First-principles data

Compound & Space group & Case & Functional & Remark & Result \\
\hline
RuTi & Pm-3m & Pd migration by the vacancy mechanism, on Ti's site, paired with a vacancy of Ti & RPBE on r2SCAN geometries & the same calculation in r2SCAN missed its lab check; may not be converged with the cell's size; an upper bound & diffusion activation energy at constant vacancy concentration 2.70 eV \\
hexagonal CW & P$\bar{6}$m2 & random substitution of tungsten by titanium, defect-to-lattice-site ratio 11.8:100, corresponding to 24% of the tungsten positions & PBEsol & - & shortest Ti–Ti distance 2.75 angstrom; smallest separation between any titanium atom and its nearest tungsten neighbour 2.77 angstrom; smallest separation between any titanium atom and its nearest carbon neighbour 2.14 angstrom; shortest W–W distance 2.80 angstrom; smallest separation between any tungsten atom and its nearest carbon neighbour 2.13 angstrom; shortest C–C distance 2.69 angstrom \\
bare NiSi(010), in the setting Pnma, whose b is the shortest axis & - & C atom (bonded to 3 H and N; one of 8 alike) of intact adsorbed Hf(NMe2)4, coverage 0.44 per nm² & r2SCAN ΔSCF on r2SCAN+rVV10 geometries & not checked against measurements; the thin slab distorts; the surface is metastable, as it has a lower form; partly dissociated, with a bond stretched by over 18%; a charge-transfer final state, so the main line may lie higher & core-level C 1s binding-energy shift (relative to C bonded to 3 H and N in gaseous Hf(NMe2)4, a mean over 8 such atoms, after adding the adsorbate-free surface's work function) -0.17 eV; final-state (screening) part of the C 1s shift (relative to C bonded to 3 H and N in gaseous Hf(NMe2)4, a mean over 8 such atoms, after adding the adsorbate-free surface's work function) -1.50 eV \\
CuAu-I ordered In$_{0.5}$Ga$_{0.5}$As & P$\bar{4}$m2 & S–H complex (S$_{\mathrm{As}}$–H$_{\mathrm{i}}$), In and Ga in alternate (001) planes (the real alloy is mostly random), charge 0, Cs symmetry, local vibrational mode: the 4th highest of 5 & r2SCAN & - & KE(defect S)/KE(mode) 0.75; kinetic energy fraction of the mode localized on a Ga neighbor at 2.37 Å from the defect S 0.14; inclination to the c axis of the motion of the sulfur atom in the defect 39 deg \\
Mo at the Ir(111)/TiN(111) coincidence interface with N-terminated TiN & - & areal solute density 1/1.02 nm⁻², commensurate 16:13 surface cells, θ = 13.9°, ε(TiN) = 0.8%, 0.8% & r2SCAN & not checked against measurements; an idealized interface, with no sites tried inside the TiN & E$_{seg}$,FS (solute, bulk Ir substitutional site to Ir fracture surface, negative if bound) -0.82 eV \\
bilayer of BiTeI (I-Bi-Te from the bottom) on BiTeI (Te-Bi-I from the bottom) in AbC CbA stacking & - & stacking sequence read from the bottom up, capital letters denote anions & rev-vdW-DF2 & not checked against measurements; sensitive to the choice of valence shells & total energy minus that of the AbC AcB-stacked structure 79.03 meV per unit cell; van der Waals gap (distance between facing atomic planes) 3.986 angstrom \\
hexagonal AlCV$_2$ & P6$_3$/mmc & Os at the C position & RPBE on r2SCAN geometries & not checked against measurements & solution energy of Os relative to bulk Os and diamond 5.90 eV \\
wurtzite GaN & P63mc & Mn on Ga's site next to Sn on Ga's site, charge +1, spin 2, about C1 symmetry, nucleus: Ga with 4 N at 1.94 to 1.95 Å, 3.18 Å from the atom with the most spin & PBEsol on HSE06 geometries & the isotropic part lacks core polarization & ⁶⁹Ga isotropic hyperfine coupling 20.2 MHz; anisotropic part (A∥ − a$_{iso}$)/2 of the ⁶⁹Ga hyperfine interaction 1.48 MHz \\
hafnon (HfO$_4$Si) & - & La–Si complex (La$_{\mathrm{Hf}}$–Si$_{\mathrm{Hf}}$), C1-symmetric defect with net charge -2 & PBEsol at r2SCAN's lattice & - & interatomic distance d_Si–O from the defect Si, averaged over 3 adjacent O atoms 1.773 angstrom \\
freestanding (001)-oriented tetragonal HfO$_2$ (P42/nmc) thin film with a thickness of 6 cation layers & - & planes indexed using lattice constants 3.6, 3.6, 5.2 Å, after adsorption of 2 NH$_3$ on each face of the 25 Å² cell & PBEsol on r2SCAN+rVV10 geometries & not checked against measurements; the bare film is only metastable; it may have no barrier to the lower form; only metastable & ΔE per adsorbed NH$_3$ with respect to the clean film (negative when adsorption is favored) -0.790 eV \\
orthorhombic B$_6$Nb$_5$ & Cmmm & axes labelled so that a is shorter than b & HSE06 & not checked against measurements & G/A (ballistic) across (111) 0.572 ×10¹⁵ S/m²; ballistic conductance per area, mean over all planes 0.580 ×10¹⁵ S/m² \\
α-cristobalite SiO$_2$(101) surface with 4.9 single silanol groups per nm² & - & band of the O-H stretch of weakly hydrogen-bonded OH bonded to Si (one mode per cell) at the reacting site after the step Y-O-H* + HfCl4 → Y-O-HfCl3* + HCl (earlier: YCp3 binds at O-H and loses Cp as CpH, then H2O replaces the grafted group's Cp with OH, releasing CpH (twice)), computational cell 1.6 nm² in area & r2SCAN+rVV10 & such values missed their lab check in r2SCAN+rVV10; one OH had gained or lost an atom beforehand, which the equation doesn't show; the product may have lower forms & harmonic normal-mode frequency 3754 1/cm; harmonic wavenumber ν̃ of the deuterated analogue (D instead of H) 2733 1/cm \\
homogeneous gas-phase protolytic reaction between Hf(NH$_2$)$_2$F$_2$ and NH$_3$ producing Hf(NH$_2$)$_3$F and HF & - & - & ωB97X-D3(BJ) & - & entropy of reaction at 298 K and 1 bar -9.4 J/(mol K); ΔZPE of reaction -6.0 kJ/mol \\
m-O$_2$Zr & - & Y–H complex (Y$_{\mathrm{Zr}}$–H$_{\mathrm{i}}$), ground-state structure at each charge state q & DD-r2SCAN & not checked against measurements & Ω$_{rel}$ at q = 0 6.1 Å³; strain derivative of the formation energy in charge state 0 under tensile biaxial strain in the (001) plane -156 meV/%; strain derivative of the defect formation energy under uniaxial tension along [100], charge state 0 -39 meV/% \\
Pt(MeCp)Me3 adsorbed on Ge(100)-(2×1), with one OH and one H on each dimer, and every OH on the same side of the row & - & not dissociated, surface concentration 0.78E14 cm-2 & r2SCAN+rVV10 & - & min. nonbonded d(Pt···H), Pt in adsorbate, H in surface 2.50 angstrom; largest change in Pt-C bond length on adsorption -0.015 angstrom \\
planar-constrained hexagonal h-GaN with 16.7% of the cations replaced by In & - & film constrained in plane to the (0001) net of the wurtzite phase, equibiaxial strain -2%, alloy modeled by one Ga$_{40}$In$_8$N$_{48}$ SQS & r2SCAN+rVV10 & - & average Bader charge of Ga 1.65 e; average Bader charge of In 1.63 e; average Bader charge of N -1.65 e \\
amorphous In-Ga-Zn oxide (In:Ga:Zn = 2:3:1) & - & O atom (bonded to 1 In, 1 Ga and 1 Zn; 2.43 Å from the defect) at an O vacancy (charge +2; the missing O was bonded to 1 In, 1 Ga and 1 Zn; nearest metals Zn at 1.7 Å, Ga at 1.9 Å, In at 2.3 Å, Ga at 3.5 Å and Ga at 3.8 Å) & r2SCAN & not checked against measurements; a learned potential made the glass; without the cell's charged background, about 0.2 eV higher per unit of positive charge; with the core hole its sign may differ & initial-state ΔBE(O 1s) vs. the O mean in the defect-free film 0.10 eV; initial-state O 1s core-level shift (CLS) from the same atom's binding energy in the pristine structure 0.82 eV \\
a-Ru$_{30}$Al$_{45}$C$_{25}$ & - & rapidly cooled from the liquid state & PBEsol & some light atoms bonded to each other; not fully relaxed; a learned potential made the glass & shortest C–C distance 1.29 angstrom; minimum C–Ru pair distance r$_{min}$ 1.88 angstrom; minimum C–Al pair distance r$_{min}$ 1.91 angstrom; shortest Ru–Ru distance 2.62 angstrom; minimum Ru–Al pair distance r$_{min}$ 2.36 angstrom; shortest Al–Al distance 2.49 angstrom \\
amorphous Ga-Zn mixed oxide with a molar Ga-to-Zn ratio of 2:1 & - & Ga atom (with a share of the trapped electrons; neighbours O at 1.90, 1.92 and 1.97 Å; nearest metal Ga at 2.52 Å; 4.04 Å from the defect) at interstitial H (charge -1; as a hydroxyl; nearest metals Zn at 2.3 Å, Ga at 2.5 Å, Ga at 3.1 Å, Zn at 3.4 Å and Ga at 3.4 Å) & r2SCAN & not checked against measurements; a learned potential made the glass; metals trap two of the electrons; without the cell's charged background, about 0.2 eV higher per unit of positive charge; with the core hole its sign may differ & initial-state ΔBE(Ga 1s) vs. the Ga mean in the defect-free film -0.10 eV; initial-state Ga 1s core-level shift (CLS) from the same atom's binding energy in the pristine structure 0.16 eV \\
gaseous Ni(C2Me2)(CO)3 & - & name: (2-butyne)tricarbonylnickel & binary-encounter-Bethe (BEB) theory on G0W0 levels//ωB97X-D3(BJ) & not checked against measurements & total electron-impact ionization cross section Q$_{ion}$(8 eV) 0.0622 Å²; total electron-impact ionization cross section Q$_{ion}$(10 eV) 0.623 Å²; total electron-impact ionization cross section Q$_{ion}$(12 eV) 1.42 Å²; total electron-impact ionization cross section Q$_{ion}$(15 eV) 2.61 Å²; total electron-impact ionization cross section Q$_{ion}$(20 eV) 6.73 Å²; total electron-impact ionization cross section Q$_{ion}$(30 eV) 13.6 Å² \\
hydroxylated β-Ga2O3(010), with 5.8 terminal OH and 5.8 bridging OH per nm² & - & reaction OH* + EtOH → OEt* + H2O (surface group's replacement), 1.37 nm² cell & r2SCAN+rVV10 & not checked against measurements; the barrier may be largely the molecule's release from another site & surface reaction barrier from the adsorbed reactant, E$_{act}$ 0.74 eV; apparent barrier referenced to separated reactants -0.37 eV; reverse barrier from the adsorbed products 0.34 eV; overall barrier height, largest energy difference between any state and a later, higher one, counting desorption 1.03 eV \\
bare Al(111) & - & reaction Co(C5H5)(CO)* → Co(C5H5)* + CO* (further dissociation; following CoCp(CO)2 → Co(C5H5)(CO)* + CO*; the grafted Co is bonded to three Al of the surface), 1.10 nm² cell & rev-vdW-DF2//r2SCAN+rVV10 & not checked against measurements & activation energy 0.53 eV; activation energy for the back reaction 0.15 eV \\
reaction MoCp(CO)2(NO)* → MoCp(CO)(NO)* + CO* on Mo(321) precovered with 10.8 H per nm² & - & slab area 1.67 × 10⁻¹⁴ cm² per cell & harmonic transition-state theory on optB88-vdW//rev-vdW-DF2 & the same calculation in rev-vdW-DF2 missed its lab check on clean surfaces' barriers; an adsorbed state may be short-lived; may be too fast, as any rise to the separated fragments isn't counted & log10 of the rate constant of the forward reaction in s⁻¹ at 200 °C 7.7; log10 of the rate constant of the forward reaction in s⁻¹ at 300 °C 8.6; log10 of the rate constant of the forward reaction in s⁻¹ at 400 °C 9.3 \\
substitutional fluorine impurity (F_O) in low-density (4.75 g cm⁻³) amorphous InGaZnO$_4$ & - & averaged over sites & HSE06 (relaxed in HSE06) & a learned potential made the glass; not checked against measurements; a lower hop is often missed; one hop doesn't show how mobile it is & lowest F hopping barrier, q = +1 1.62 eV \\
bare zinc-blende ZnS(110) & - & surface Zn atom (bonded to 3 S, and to O of the adsorbate; 2.0 Å below the adsorbate-free surface's top heavy atom) beside reacted O3 (split into 3 × O (on S and Zn)), at a coverage of 0.82/nm² & r2SCAN ΔSCF on r2SCAN+rVV10 geometries & its lab check passed, but had no case like this; other products may be lower & Zn 2p3/2 chemical shift referenced to the substrate's own Zn 2p3/2 line 0.08 eV; initial-state part of BE(Zn 2p3/2) − BE(substrate Zn 2p3/2) -0.24 eV; final-state contribution to the Zn 2p3/2 core-level shift relative to the substrate peak 0.32 eV \\
oxygen vacancy (V_O) in the vicinity of the GeO$_2$/Ge(110) interface & - & distance to interface 1 = 5.2 Å, in a-GeO$_2$, Ge coordination number 2 & HSE06 & one site in one model & total spin moment in charge state +1 1 μB; nearest Ge–Ge spacing across the vacancy for q = +1 4.30 angstrom; highest Hirshfeld atomic spin density, on Ge, q = +1 0.56 μB \\
As on Ga's site near the interface of Al2O3 on cation-terminated In0.5Ga0.5As(001) & - & 3.1 Å into the In0.5Ga0.5As from interface 1, the upper cation-terminated (001) face of In0.5Ga0.5As against Al2O3, at a site bonded to 4 As & HSE06 & one site in one model; this method missed its lab check & E$_T$,vert(+2→+1) − E$_V$(In$_{0.5}$Ga$_{0.5}$As) 0.49 eV; E$_{rel}$ (q: +2 → +1, after the vertical transition) 0.26 eV; E$_T$,vert(+1→+2) − E$_V$(In$_{0.5}$Ga$_{0.5}$As) -0.03 eV; E$_{rel}$ (q: +1 → +2, after the vertical transition) 0.26 eV; mass-weighted structural difference between the equilibrium geometries in charge states +2 and +1 3.2 amu^½ Å \\
reaction Si(OH)$_3$-Si(SiH$_3$)$_3$ + H2O (Si-Si cleavage, aqueous, Si cluster model) & - & in neat water with 3 additional explicit waters, associative route & ωB97M-V/SMD//B3LYP-D4 & this method missed its lab check & complexation free energy at 25 °C (reactant complex minus separated reactants) 9.0 kJ/mol; relative Gibbs energy of intermediate 1 (adduct, 25 °C, separated reactants = 0) 55.2 kJ/mol; G$_{rel}$(TS2) for Si-Si scission and H transfer (T = 25 °C, isolated reactants = 0) 67.3 kJ/mol; ΔG(separated reactants → Int2) at 25 °C, with the bond cleaved and a new substituent on the central atom 39.3 kJ/mol; relative free energy of TS3 (2 H transfers, 25 °C, isolated reactants = 0) 47.1 kJ/mol; free energy of the product complex with respect to the isolated reactants at 25 °C -81.7 kJ/mol \\
indium at the coincidence boundary joining the (110) planes of molybdenum and body-centred cubic tantalum & - & area per solute 0.63 nm², surface cell ratio 9:8, relative rotation 19.5°, residual Ta strain 1.1% / 1.1% & RPBE & not checked against measurements; an idealized interface, with no sites tried inside the Ta; an atom of the conductor has entered the other material & min E$_{seg}$ vs. substitutional solute in bulk Mo (E$_{seg}$ < 0: segregation favored) 0.02 eV \\
cubic GaP & F$\bar{4}$3m & Ni replacing Ga at a full screw dislocation, Burgers vector 1/2⟨110⟩, line along ⟨110⟩, core structure: glide set, reconstructed with a double period, one defect per 15.4 Å of line & dielectric-dependent r2SCAN hybrid on r2SCAN geometries & the same calculation in r2SCAN missed its lab check in Si & defect–dislocation interaction energy at defect charge q = -1, with attraction counted as positive 0.44 eV \\
amorphous oxide with a metal composition of In:Ga:Zn = 1:1:2 & - & Ga atom (with a share of the trapped electrons; neighbours O at 1.85 and 1.86 Å; nearest metal In at 2.76 Å; 2.73 Å from the defect) at an O vacancy (charge 0; the missing O was bonded to 1 In and 2 Zn; nearest metals Zn at 1.9 Å, Zn at 2.0 Å, Ga at 2.7 Å, In at 2.7 Å and Zn at 3.5 Å) & r2SCAN ΔSCF & not checked against measurements; a learned potential made the glass & E$_B$(Ga 2p) − ⟨E$_B$(Ga 2p, defect-free film)⟩ 0.13 eV \\
β-Si$_3$N$_4$(10$\bar{1}$0) surface with 4.5 NH$_2$ and 4.5 NH groups per nm² & - & C atom (in C5H7O2, which has no bond to the surface; bonded to H and 2 C) of reacted acetylacetone (enol) (split into C5H7O2 (with no bond to the surface) and H (on N)), at a coverage of 0.76/nm² & PBEsol ΔSCF on r2SCAN+rVV10 geometries & its lab check passed, but had no case like this; other products may be lower & C 1s binding energy (referenced to the vacuum level of the adsorbate-free surface, calibrated to one measured line) 288.19 eV \\